DFT results

| crystal | system | functional | remark | Bader atomic charge q(Rh) in the electronic ground state [e] | final-state Bader charge of Rh, including the core-hole charge [e] | difference between the highest and lowest initial-state Rh 3d5/2 shifts of like atoms [eV] |
|---|---|---|---|---|---|---|
| bare Rh(111) | surface Rh atom (bonded to 9 Rh, and to Cl of the adsorbate; level with the adsorbate-free surface's top heavy atom; one of 10 alike) beside reacted GeCl4 (split into Ge (on Rh) and 4 × Cl (on Rh)), coverage 1.01 per nm² | r2SCAN on r2SCAN+rVV10 geometries | other products may be lower | 0.08 | -0.05 | 0.18 |